According to r2SCAN meta-GGA, SnPb7Si4 [P1, triclinic] has a D(E) averaged from about 0.4 eV below to about 0.4 eV above EF of 0.361 states/eV per atom.
According to GGA-PBEsol, ordered ZnS0.5Se0.25Te0.25 [R3m, rhombohedral] has a lowest ω_opt(Γ) (< 0 if imaginary) of 37.73 1/cm.
At the HSE06 hybrid DFT level, β-BaZn2As2 shows a calculated smallest valence-to-conduction band gap at the same k-point of 0.826 eV.
At the LAK level, SrMgTi2SnO8 [Cm, monoclinic] shows a calculated smallest valence-to-conduction band gap at the same k-point of 3.697 eV.